Simulation summary

Within DFT (LDA), BeZnI2Br2 (C2) (remark: doubtful: it includes the strain energy of another functional's geometry) is found to have a mixing energy relative to BeZnI4 and BeZnBr4 in the I222 structure of 6.651 meV/atom.